First-principles data

crystal & case & theory & remark & X-ray absorption cross section at the single peak of the oxygen K edge [Mb] \\
\hline
low-density a-InGaZnO$_{4}$ model with ρ = 5.53 g·cm⁻³ & mean spectrum of 32 random O atoms, defect-free, 1 eV broadening, energy scale calibrated to ZnO's measured peak & r2SCAN with half a core hole & not checked against measurements; a learned potential made the glass & 0.92 \\